DFT results

MoO(C₂H₅)F₃* + H* → MoOF₃* + C₂H₆* step on the (110) surface of Mo; rev-vdW-DF2; breaking Mo-C bond distance at the TS 2.30 Å; transition-state C–H distance for the bond being formed 1.54 Å; magnitude of the imaginary frequency at the transition state in the rigid-slab approximation 793 1/cm; q_Bader(ads) at the TS -1.72 e; ZPVE correction to the forward barrier height 0.01 eV
reaction MoH2Cp2* → MoH2(Cp)* + (Cp)* on Si-terminated hexagonal MoSi2(10-11); rev-vdW-DF2 (remark: DFT didn't follow the whole path); breaking Mo-C bond distance at the TS 3.51 Å; magnitude of the imaginary frequency at the transition state in the rigid-slab approximation 75 1/cm; q_Bader(ads) at the TS -0.10 e; ZPVE correction to the forward barrier height -0.11 eV